First-principles data

crystal, symmetry, system, functional, remark, result, expt.
orthorhombic Pt3MgO6 (platinum magnesium oxide), "Cmmm, #65", -, DFT-PBEsol, -, formation energy per atom -1.1 eV per atom, -
hexagonal YMg3 intermetallic, "P6_3/mmc, #194", on the lattice of YAl3, DFT-PBEsol, -, calculated bandgap 0.0 eV, -
LiLa2FeO6, R-3, -, r²SCANh, not the ground state, highest spin moment of any atom 2.612 Bohr magnetons, -
hexagonal AuAl intermetallic, "P-6m2, #187", -, DFT-r2SCAN, -, mean atomic volume 19 Å3/atom, -
rhombohedral As3Rh4SbSe4, "R3, #146", -, SevenNet-l3i5+D3(BJ) (machine-learned potential), -, shear sound speed (polycrystalline) 2.344 km/s; ΘD (elastic) 299.2 K, -
orthorhombic gallium tantalate, "Cmmm, #65", -, PET-OMat-S (machine-learned potential), -, mean atomic volume 11 Å3/atom, -
trigonal As5In6Sb, "P3m1, #156", -, DFT-r2SCAN, -, "frequency of the lowest Γ-point optical mode (negative values denote imaginary frequencies) 25.98 1/cm; isotropic average of the lattice thermal conductivity tensor at 300 K 13.52 W m⁻¹ K⁻¹; κ_lat ⊥ c at 300 K 14.73 W m⁻¹ K⁻¹; isotopically pure lattice thermal conductivity κ_pure at 300 K, averaged over x, y and z 13.55 W m⁻¹ K⁻¹", -
rhombohedral In2Ga5P7 (indium gallium phosphide), "R3m, #160", -, HSEsol, -, calculated bandgap 1.7 eV, -
RbMgRhH6, F-43m, -, DFT-PBEsol, doubtful, mh* (harmonic average over directions) 2.950 m_0, -
rhombohedral PtNi intermetallic, "R-3m, #166", -0.5% biaxial strain in the (11-20) plane, DFT-r2SCAN, -, net magnetic moment μ 0.6 μB/atom, "unstrained PtNi (disordered, Fm-3m): saturation moment per atom 0.25 μB (disordered, vibrating sample magnetometer)"
SnGe5N8, F-43m, -1.6% biaxial strain in the (001) plane, WC, -, calculated bandgap 1.9 eV, -
Ag4SiGeTe6, Cm, -, DFT (LDA), doubtful: it includes the strain energy of another functional's geometry, formation energy per atom 0.0 eV per atom, -
tetragonal DyCoSi (dysprosium cobalt silicide), "P4/nmm, #129", -, DFT-r2SCAN, -, net magnetic moment μ 1.6 μB/atom, -
Mg4CdZnSe6, P2/m, -, DFT-PBEsol, -, mass density 5.101 g/cm³; average nearest-neighbor distance 2.706 Å; a-axis lattice constant 6.693 Å; cell parameter along the b axis 3.861 Å; lattice constant c 9.434 Å; β angle of the conventional unit cell 90.10 degrees, -
tetragonal HfZn3 intermetallic, "P4/mmm, #123", -, DFT-HSE06, -, bulk modulus B 91 GPa, -
rhombohedral BaCrF6 (barium chromium fluoride), "R-3m, #166", -, CHGNet 0.3.0 (machine-learned potential), -, frequency of the lowest Γ-point optical mode (negative values denote imaginary frequencies) 18.80 1/cm, -
rhombohedral AcKSe2 (actinium potassium selenide), "R-3m, #166", -3% biaxial strain in the (0001) plane, DFT-HSE06, -, calculated minimum direct band gap 3.378 eV, -
rhombohedral BaCuGe2 (barium copper germanide), "R-3m, #166", -, PET-OMat-S (machine-learned potential), without LO-TO splitting, highest-frequency Γ mode without LO–TO splitting 181 1/cm, -
monoclinic ordered SrCaMgAs1.5P0.5, "Cm, #8", -, DFT-HSE06, -, electron band mass 0.33 m_0, -
cubic ZrPt4Sn intermetallic, "F-43m, #216", -, BEEF-vdW, -, formation energy per atom -0.5 eV per atom, -
rhombohedral GeSb2Se2Te2, "R-3m, #166", +2% biaxial strain in the (10-10) plane, DFT-r2SCAN, -, density of states within about 0.2 eV of the Fermi energy 0.116 states/eV per atom; strain energy 5.827 meV atom⁻¹; ⟨σ∥⟩ (tension positive) 1.625 GPa, -
rhombohedral CaLa2HfO6 (calcium lanthanum hafnium oxide), "R3, #146", -, SevenNet-l3i5 (machine-learned potential), -, mean atomic volume 15 Å3/atom, -
trigonal Be2PbS3 (beryllium lead sulfide), "P-3m1, #164", -, DFT-PBEsol, -, bulk modulus B 90 GPa, -
cubic TiIrCo4 intermetallic, "F-43m, #216", -, DFT-PBEsol, -, frequency of the lowest Γ-point optical mode (negative values denote imaginary frequencies) 107.4 1/cm, -